Calculated properties

[harmonic transition-state theory on r²SCAN+rVV10//rev-vdW-DF2] reaction Ni(Me-amd)* + H* → Ni* + HMe-amd* on Ni/Si-terminated NiSi(111), HMe-amd: N,N'-dimethylacetamidine, Me-amd: N,N'-dimethylacetamidinate (remark: the same calculation in rev-vdW-DF2 missed its lab check on barriers; the saddle is only one stage's, and another may be higher; DFT didn't follow the whole path): log10 of the forward rate constant in site⁻¹ s⁻¹ at 200 °C and unit coverages = -3.4, log10 of the forward rate constant in site⁻¹ s⁻¹ at 300 °C and unit coverages = -0.5, log10 of the forward rate constant in site⁻¹ s⁻¹ at 400 °C and unit coverages = 1.6, log10 k_b (s⁻¹ per site, unit coverages) at 300 °C = 3.8
[harmonic transition-state theory on RPBE//rev-vdW-DF2] the reaction SiFN(CH3)2* → SiN(CH3)2* + F* on Si-terminated CoSi2(111): base-10 logarithm of the forward reaction rate constant in s⁻¹ at 200 °C = 7.6, base-10 logarithm of the forward reaction rate constant in s⁻¹ at 300 °C = 8.7, base-10 logarithm of the forward reaction rate constant in s⁻¹ at 400 °C = 9.5, log10 k_b (s⁻¹ per site, unit coverages) at 300 °C = 7.3